Relaxed structures from a DFT study of Au on Ga's site at the Ga core of the 90° Shockley partial in GaAs (F-43m)

They can include metastable forms and reference structures, such as a clean host or a free molecule. Learned potentials proposed many of the starting structures, and made any amorphous part.

The defect in the dipole's cell (As288AuGa287), relaxed in r2SCAN:
576
Lattice="19.6274 -19.6999 0.0151 21.968 19.6999 -0.0305 0 0 16.0337" pbc="T T T"
Ga 22.741 -15.991 0.011
As 15.677 -13.551 0.008
As 22.629 -13.535 0.008
Ga 17.994 -12.723 0.012
Ga 24.905 -12.665 0.004
As 10.978 -10.277 0.019
As 17.967 -10.26 0.01
As 24.878 -10.224 0.006
Ga 20.285 -9.437 0.011
Ga 27.174 -9.397 0.002
As 20.323 -6.978 0.011
As 27.199 -6.959 0.011
Ga 15.693 -6.166 0.003
Ga 29.51 -6.176 0.029
Ga 8.628 -6.114 0.016
Ga 22.641 -6.146 0.013
As 22.762 -3.688 0.013
As 29.563 -3.73 0.021
As 8.577 -3.636 0.024
Ga 3.853 -2.867 0.01
Ga 18.175 -2.883 0.005
Ga 25.089 -2.853 0.017
Ga 10.905 -2.757 0
As 3.569 -0.405 0.033
As 18.478 -0.432 -0.004
Ga 20.829 0.417 0.008
Ga 14.184 0.616 0.017
As 35.442 2.804 -0.013
As 7.639 2.917 0.015
As 21.116 2.866 0.003
Ga 16.592 3.731 0.005
Ga 23.463 3.703 0.008
Ga 37.75 3.688 -0.018
As 30.593 6.098 0.009
As 16.673 6.169 0.006
As 23.574 6.16 0.004
As 9.819 6.324 0.003
Ga 32.936 6.93 -0.006
Ga 12.133 7.03 -0.004
Ga 18.983 6.981 0.002
Ga 25.912 6.97 0.008
As 19.016 9.43 0.001
As 25.952 9.437 -0.001
As 12.133 9.452 0.008
Ga 14.444 10.204 0.012
Ga 21.319 10.262 -0.006
Ga 28.282 10.257 0.006
As 14.428 12.624 0.029
As 21.294 12.719 -0.015
As 28.274 12.733 -0.007
Ga 16.701 13.476 -0.022
Ga 23.599 13.545 -0.016
As 23.511 16.003 -0.028
Ga 8.202 0.49 0.06
Ga 30.586 3.614 0.053
Ga 31.886 -3.022 0.159
As 32.415 -0.629 0.549
As 34.712 -0.617 1.74
As 12.243 -3.643 1.919
Ga 11.041 0.648 1.92
As 22.021 19.274 1.95
As 16.988 -16.832 2.003
Ga 19.287 -15.993 2.009
As 19.172 -13.54 2.011
As 26.038 -13.477 2.004
Ga 14.461 -12.773 2.014
Ga 21.473 -12.711 2.012
As 14.463 -10.286 2.01
As 21.441 -10.256 2.012
As 28.29 -10.189 2.018
Ga 16.794 -9.452 2.016
Ga 30.604 -9.456 2.022
Ga 9.812 -9.426 2.028
Ga 23.741 -9.415 2.015
As 16.837 -6.979 2.019
As 23.775 -6.965 2.015
As 30.6 -7.037 2.031
As 9.827 -6.93 2.02
Ga 19.175 -6.16 2.016
Ga 12.177 -6.122 1.973
Ga 26.08 -6.133 2.017
As 5.062 -3.663 2.026
As 19.299 -3.697 2.019
As 26.185 -3.685 2.021
Ga 35.104 -3.031 1.983
Ga 14.642 -2.882 1.984
Ga 21.644 -2.859 2.016
Ga 28.507 -2.895 2.039
Ga 7.383 -2.784 2.048
As 15.032 -0.423 2.024
As 21.964 -0.412 2.002
As 28.78 -0.446 2.027
Ga 4.728 0.441 2.039
Ga 17.4 0.42 1.997
Ga 24.352 0.419 1.988
Ga 39.315 0.416 1.957
As 4.246 2.878 2.006
As 17.671 2.867 2.006
As 24.625 2.869 2
As 10.876 3.054 2.012
Ga 34.133 3.535 1.992
Ga 27.011 3.649 2.019
Ga 19.999 3.698 2.005
Ga 6.48 3.787 1.992
Ga 13.184 3.8 2.043
As 34.097 6.045 1.987
As 27.081 6.125 2.004
As 13.245 6.225 2.014
As 20.111 6.152 2.005
Ga 29.433 6.92 2.031
Ga 15.557 6.982 2.019
Ga 22.429 6.985 2.006
Ga 8.67 7.097 1.996
As 15.575 9.415 2.024
As 22.472 9.444 2
As 29.458 9.412 2.008
Ga 17.867 10.243 2.005
Ga 24.791 10.269 1.999
As 17.838 12.689 1.997
As 24.777 12.734 1.992
Ga 20.125 13.525 1.988
Ga 27.097 13.569 1.997
As 20.027 15.976 1.972
Ga 22.307 16.814 1.969
Ga 32.913 -6.333 2.062
As 32.885 -3.94 2.147
As 7.152 -0.311 2.145
As 31.688 2.765 2.08
Ga 31.064 0.364 2.303
As 11.777 -0.442 3.916
As 38.14 -0.431 3.912
Ga 35.711 0.357 3.872
As 20.443 -16.827 4.014
Ga 22.724 -15.983 4.024
As 15.671 -13.572 4.011
As 22.618 -13.532 4.019
Ga 17.989 -12.735 4.013
Ga 24.9 -12.686 4.021
As 10.979 -10.295 4.024
As 17.968 -10.272 4.014
As 24.871 -10.24 4.02
Ga 13.302 -9.434 4.013
Ga 20.285 -9.442 4.015
Ga 27.157 -9.396 4.025
As 20.328 -6.983 4.015
As 27.18 -6.967 4.026
As 13.327 -6.944 4.003
Ga 29.486 -6.195 4.032
Ga 15.674 -6.136 4.02
Ga 22.644 -6.142 4.018
Ga 8.669 -6.045 4.029
As 36.247 -3.755 4.015
As 15.768 -3.659 4.031
As 22.768 -3.688 4.016
As 8.684 -3.529 4.035
Ga 3.802 -2.877 4.01
Ga 11.151 -2.856 3.965
Ga 18.147 -2.866 4.016
Ga 25.093 -2.848 4.032
As 3.492 -0.417 3.98
As 18.437 -0.414 4.041
As 25.405 -0.408 4.023
Ga 1.161 0.42 3.975
Ga 20.813 0.418 4.005
As 28.141 2.817 4.045
As 35.399 2.812 3.981
As 14.278 2.896 4.01
As 21.125 2.866 4.003
As 7.549 3.022 4.021
Ga 16.585 3.702 4.021
Ga 23.473 3.695 4.005
Ga 37.731 3.663 3.97
Ga 9.792 3.908 4.046
As 16.673 6.148 4.02
As 23.583 6.158 4.003
As 9.82 6.315 3.987
Ga 32.933 6.905 4.003
Ga 12.127 7.049 4.019
Ga 18.979 6.969 4.011
Ga 25.921 6.974 4.003
As 19.011 9.418 4.005
As 25.964 9.446 3.999
As 12.129 9.47 4.015
Ga 14.443 10.216 4.037
Ga 21.311 10.252 4.003
Ga 28.298 10.276 4.006
As 21.281 12.707 3.993
As 28.305 12.764 3.997
Ga 16.692 13.501 4.005
Ga 23.583 13.531 3.99
As 23.476 15.986 3.979
Ga 18.868 16.822 3.968
As 29.511 -3.773 4.06
Ga 31.784 -2.976 4.12
As 32.293 -0.642 4.071
Ga 27.783 0.355 4.137
Ga 14.052 0.454 4.085
Ga 30.558 3.574 4.103
As 30.59 6.07 4.056
As 14.427 12.636 4.06
Ga 8.087 0.64 4.283
Ga 10.267 0.639 5.445
Ga 39.29 0.405 5.928
As 16.96 -16.84 6.012
Ga 19.264 -16.004 6.017
As 19.16 -13.548 6.021
As 26.033 -13.477 6.039
Ga 14.491 -12.751 6.016
Ga 21.461 -12.715 6.024
As 14.481 -10.278 6.009
As 21.433 -10.259 6.023
As 28.299 -10.203 6.023
Ga 9.812 -9.434 6.026
Ga 16.806 -9.447 6.015
Ga 23.731 -9.414 6.021
Ga 30.607 -9.436 6.032
As 16.847 -6.981 6.011
As 23.769 -6.965 6.024
As 30.61 -7.011 6.037
As 9.825 -6.938 6.028
Ga 19.179 -6.16 6.015
Ga 12.171 -6.107 6.024
Ga 26.072 -6.124 6.027
As 5.004 -3.714 6.009
As 19.298 -3.701 6.011
As 26.181 -3.687 6.037
As 12.228 -3.615 6.038
Ga 21.636 -2.864 6.013
Ga 35.105 -2.912 6.013
Ga 7.301 -2.829 6.014
Ga 28.469 -2.79 6.04
As 34.856 -0.464 5.978
As 6.75 -0.41 6.049
As 21.915 -0.414 6.011
As 29.067 -0.447 6.039
Ga 4.475 0.421 6.035
Ga 24.256 0.426 6.003
As 4.219 2.882 6.019
As 17.684 2.859 6.022
As 24.596 2.873 6.017
As 10.921 2.961 5.961
Ga 34.196 3.616 6.022
Ga 20.005 3.687 6.012
Ga 26.972 3.686 6.022
Ga 6.464 3.785 6.038
Ga 13.208 3.756 6.017
As 20.114 6.145 6.012
As 27.062 6.15 6.017
As 34.139 6.096 6.005
As 13.247 6.193 6.006
Ga 29.415 6.94 6.036
Ga 15.552 6.976 6.026
Ga 22.431 6.971 6.008
Ga 8.682 7.07 6.003
As 15.576 9.411 6.036
As 22.467 9.429 6.004
As 29.451 9.422 6.015
Ga 17.871 10.233 6.009
Ga 24.783 10.247 6.003
As 17.845 12.674 5.998
As 24.754 12.707 5.994
Ga 20.124 13.53 5.996
Ga 27.068 13.529 5.993
As 20.023 15.984 5.98
Ga 22.303 16.821 5.982
As 22.026 19.283 5.959
Ga 32.91 -6.247 6.076
As 32.883 -3.828 6.12
Ga 14.63 -2.808 6.059
Ga 17.312 0.416 6.074
As 31.859 2.753 6.109
As 14.928 -0.351 6.194
Ga 32.428 0.321 6.268
As 10.131 -0.426 7.653
Ga 10.809 -2.817 7.93
Ga 27.722 0.358 7.863
Ga 35.997 0.38 7.905
As 20.43 -16.83 8.028
Ga 22.709 -15.987 8.031
As 15.678 -13.552 8.027
As 22.617 -13.532 8.03
Ga 17.994 -12.725 8.028
Ga 24.891 -12.658 8.028
As 10.973 -10.295 8.031
As 17.966 -10.264 8.025
As 24.873 -10.217 8.027
Ga 13.307 -9.466 8.014
Ga 20.281 -9.438 8.026
Ga 27.167 -9.383 8.019
As 13.355 -6.992 7.996
As 20.316 -6.981 8.025
As 27.197 -6.948 8.027
Ga 8.592 -6.156 8.029
Ga 15.694 -6.165 8.018
Ga 29.506 -6.164 8.038
Ga 22.631 -6.146 8.025
As 36.251 -3.793 7.995
As 8.503 -3.694 8.022
As 15.813 -3.702 8.017
As 22.74 -3.693 8.026
As 29.555 -3.724 8.035
Ga 3.818 -2.879 8.025
Ga 18.172 -2.881 8.022
Ga 25.056 -2.848 8.017
As 18.478 -0.433 8.036
As 25.353 -0.408 8.008
As 38.297 -0.441 7.988
Ga 1.137 0.414 8.036
Ga 7.866 0.406 8.037
Ga 20.811 0.417 8.018
As 28.119 2.815 8.014
As 35.447 2.806 8.014
As 7.62 2.887 7.995
As 21.114 2.864 8.025
As 14.35 3.006 8.023
Ga 23.457 3.697 8.021
Ga 37.752 3.691 8.001
Ga 9.848 3.817 7.97
Ga 16.632 3.759 8.022
As 30.582 6.058 8.031
As 9.825 6.245 7.982
As 16.704 6.189 8.026
As 23.569 6.154 8.019
Ga 32.92 6.909 8.003
Ga 12.125 7.02 8.004
Ga 19.001 6.994 8.017
Ga 25.904 6.964 8.022
As 12.129 9.444 8.006
As 19.023 9.438 8.016
As 25.94 9.426 8.014
Ga 14.432 10.227 8.038
Ga 28.269 10.233 8.02
Ga 21.322 10.262 8.009
As 21.288 12.715 8.001
As 28.244 12.701 8.004
Ga 16.7 13.473 8.002
Ga 23.589 13.535 7.999
As 23.487 15.99 7.989
Ga 18.873 16.794 7.996
As 3.481 -0.422 8.085
Ga 30.537 3.555 8.063
As 14.413 12.659 8.067
Ga 31.871 -3.018 8.188
Ga 13.841 0.628 8.246
As 32.394 -0.63 8.651
Ga 11.581 0.647 9.238
As 34.703 -0.614 9.727
As 12.228 -3.626 9.877
As 10.959 2.96 9.936
As 16.994 -16.828 10.027
Ga 19.29 -15.99 10.036
As 19.17 -13.538 10.032
As 26.043 -13.493 10.013
Ga 14.459 -12.776 10.031
Ga 21.47 -12.71 10.033
As 14.46 -10.291 10.03
As 21.436 -10.256 10.03
As 28.295 -10.209 10.011
Ga 16.792 -9.459 10.03
Ga 30.612 -9.473 10.022
Ga 9.81 -9.434 10.037
Ga 23.734 -9.417 10.033
As 30.607 -7.056 10.026
As 16.836 -6.99 10.032
As 23.764 -6.968 10.03
As 9.827 -6.942 10.022
Ga 19.169 -6.168 10.031
Ga 12.176 -6.109 9.959
Ga 26.067 -6.141 10.028
As 5.03 -3.69 10.035
As 19.288 -3.708 10.036
As 26.154 -3.693 10.022
Ga 35.112 -3.023 10.002
Ga 21.625 -2.865 10.03
Ga 28.467 -2.904 10.033
Ga 14.649 -2.838 9.995
As 21.907 -0.415 10.029
As 28.696 -0.449 9.958
Ga 24.245 0.433 10.001
Ga 39.34 0.425 10.002
As 4.242 2.877 10.017
As 17.677 2.859 10.033
As 24.601 2.874 10.028
Ga 34.14 3.541 10.008
Ga 19.993 3.692 10.032
Ga 26.987 3.665 10.024
Ga 6.488 3.765 9.965
Ga 13.194 3.852 9.982
As 34.089 6.046 10.004
As 20.112 6.147 10.023
As 27.068 6.134 10.027
As 13.26 6.264 10.023
Ga 29.426 6.911 10.041
Ga 15.57 6.998 10.026
Ga 22.427 6.979 10.023
Ga 8.682 7.072 9.966
As 15.585 9.428 10.035
As 22.468 9.437 10.016
As 29.455 9.403 10.022
Ga 17.877 10.246 10.022
Ga 24.784 10.259 10.016
As 17.847 12.688 10.016
As 24.763 12.721 10.008
Ga 20.133 13.522 10.01
Ga 27.08 13.544 10.01
As 20.036 15.973 9.997
Ga 22.315 16.812 9.999
As 22.034 19.272 10.021
Ga 32.9 -6.289 10.115
Ga 7.349 -2.848 10.063
As 15.093 -0.408 10.073
Ga 4.643 0.433 10.08
Ga 17.41 0.407 10.057
As 31.684 2.743 10.118
As 32.862 -3.868 10.216
As 7.033 -0.382 10.168
Ga 30.977 0.363 10.383
As 11.477 -0.457 11.502
Ga 35.717 0.397 11.85
Ga 11.12 -2.855 11.923
As 38.116 -0.433 11.92
As 20.46 -16.826 12.039
Ga 22.743 -15.987 12.042
As 15.674 -13.56 12.031
As 22.622 -13.539 12.038
Ga 17.992 -12.73 12.033
Ga 24.906 -12.706 12.032
As 10.974 -10.289 12.039
As 17.966 -10.27 12.033
As 24.863 -10.262 12.033
Ga 13.296 -9.421 12.025
Ga 20.283 -9.444 12.034
Ga 27.152 -9.443 12.026
As 20.321 -6.987 12.033
As 27.152 -7.018 12.031
As 13.318 -6.928 12.006
Ga 29.467 -6.313 12.031
Ga 8.664 -6.079 12.032
Ga 15.674 -6.148 12.03
Ga 22.634 -6.149 12.033
As 29.449 -3.905 12.021
As 36.254 -3.762 12.025
As 15.767 -3.681 12.029
As 22.747 -3.696 12.032
As 8.683 -3.58 12.025
Ga 3.825 -2.884 12.041
Ga 18.146 -2.878 12.038
Ga 25.065 -2.863 12.026
As 25.312 -0.412 12.022
Ga 1.192 0.424 12.039
Ga 13.817 0.427 11.992
Ga 27.631 0.39 11.956
As 35.419 2.84 11.993
As 14.209 2.88 11.989
As 21.119 2.869 12.036
As 7.626 3.033 11.99
Ga 16.532 3.676 12.021
Ga 23.461 3.705 12.03
Ga 37.753 3.681 11.989
Ga 9.883 3.899 11.955
As 16.662 6.129 12.027
As 23.577 6.164 12.027
As 9.832 6.313 11.959
Ga 32.93 6.915 12.017
Ga 18.969 6.957 12.024
Ga 25.914 6.98 12.025
Ga 12.131 7.063 12.021
As 19.012 9.409 12.022
As 25.959 9.448 12.019
As 12.131 9.479 12.029
Ga 14.447 10.21 12.046
Ga 21.313 10.247 12.021
Ga 28.292 10.27 12.018
As 21.289 12.703 12.014
As 28.298 12.754 12.008
Ga 16.702 13.492 12.022
Ga 23.591 13.529 12.013
As 23.493 15.986 12.005
Ga 18.872 16.816 11.987
As 3.536 -0.421 12.071
As 18.49 -0.431 12.065
Ga 20.831 0.42 12.053
Ga 8.121 0.652 12.132
As 28.128 2.821 12.05
Ga 30.561 3.584 12.121
As 30.584 6.076 12.074
As 14.436 12.63 12.075
Ga 31.67 -3.045 12.216
As 31.137 -0.643 12.711
Au 10.429 0.763 13.307
As 28.864 -0.611 13.812
As 34.815 -0.483 13.892
Ga 39.269 0.412 13.945
As 16.97 -16.833 14.029
Ga 19.278 -16.002 14.037
As 19.162 -13.546 14.04
As 26.057 -13.493 14.045
Ga 14.501 -12.726 14.035
Ga 21.465 -12.72 14.042
As 14.48 -10.256 14.025
As 21.429 -10.265 14.04
As 28.304 -10.218 14.032
Ga 9.814 -9.426 14.046
Ga 16.809 -9.441 14.035
Ga 23.729 -9.431 14.035
As 16.847 -6.979 14.029
As 23.754 -6.983 14.038
As 9.829 -6.931 14.042
Ga 19.18 -6.163 14.037
Ga 26.059 -6.176 14.039
Ga 12.166 -6.078 14.027
As 5.06 -3.685 14.033
As 19.303 -3.706 14.033
As 26.124 -3.735 14.039
As 12.195 -3.583 14.037
Ga 28.432 -3.012 14.015
Ga 14.607 -2.875 14.05
Ga 21.643 -2.866 14.04
Ga 35.09 -2.943 14.009
Ga 7.39 -2.844 14.027
As 14.929 -0.414 14.017
As 21.945 -0.417 14.05
Ga 17.341 0.418 14.041
Ga 24.277 0.436 14.046
As 4.274 2.884 14.028
As 17.651 2.861 14.031
As 24.598 2.881 14.037
As 10.838 3.111 14.015
Ga 19.987 3.691 14.034
Ga 26.967 3.687 14.029
Ga 34.231 3.664 14.038
Ga 6.527 3.768 14.039
Ga 13.139 3.781 13.969
As 20.106 6.147 14.032
As 34.15 6.131 14.019
As 13.244 6.214 14.02
As 27.065 6.152 14.033
Ga 15.551 6.973 14.027
Ga 22.427 6.978 14.031
Ga 8.703 7.054 13.995
As 15.584 9.403 14.043
As 22.471 9.437 14.026
As 29.451 9.436 14.031
Ga 17.876 10.23 14.023
Ga 24.79 10.259 14.025
As 17.854 12.673 14.016
As 24.774 12.723 14.016
Ga 20.132 13.531 14.012
Ga 27.095 13.548 14.014
As 20.033 15.987 13.996
Ga 22.315 16.823 14.002
As 22.013 19.282 13.982
Ga 30.612 -9.455 14.056
As 30.605 -7.033 14.06
Ga 32.909 -6.286 14.085
As 32.878 -3.863 14.138
As 7.063 -0.376 14.095
Ga 4.668 0.442 14.057
As 31.902 2.807 14.128
Ga 29.413 6.957 14.051
Ga 32.568 0.416 14.363
As 10.704 -0.298 15.816
Ga 35.921 0.358 15.893
As 20.455 -16.827 16.038
Ga 13.308 -9.443 16.033
As 13.345 -6.964 16.013
As 36.245 -3.786 16.001
As 15.81 -3.7 16.028
As 25.485 -0.413 15.982
As 38.241 -0.442 15.977
Ga 1.185 0.42 16.024
Ga 27.893 0.412 15.982
As 28.175 2.855 16.007
As 14.237 3.014 16.022
Ga 9.816 3.925 16.023
Ga 18.867 16.797 16
